First-principles data

According to Tersoff (force field), ordered Si0.1Ge0.9 (space group I-4m2) (+1.6% strain along [110], no Poisson relaxation) has a lowest optical phonon at the zone centre (negative if imaginary) of 80.05 cm⁻¹.